Computed values

PBEsol predicts that F6Li2Zr (space group P-31m) (remark: without LO-TO splitting) has a highest optical phonon frequency at Γ of 571 1/cm.

r²SCAN gives HfPt10Ta (space group C2/m) a mean interatomic distance between tantalum and its 12 nearest neighbouring atoms of 2.781 Å and a mean interatomic distance between hafnium and its 12 nearest neighbouring atoms of 2.799 Å.

HSE06 gives Ga2NbTa2 (space group P4/mbm) (fixed Ta2NbSi2 cell) (remark: without LO-TO splitting) a highest optical phonon frequency at Γ of 337 1/cm.

SG4 predicts that Ba2BiLi2Sb (space group P-6m2) has a c13 of 20.03 GPa, a c33 of 41.02 GPa, a c44 of 27.23 GPa, a Voigt-Reuss-Hill Poisson ratio ν_VRH of 0.193, a longitudinal wave speed cL in a polycrystal of 3.398 km/s and a transverse acoustic velocity vT in polycrystalline form of 2.096 km/s.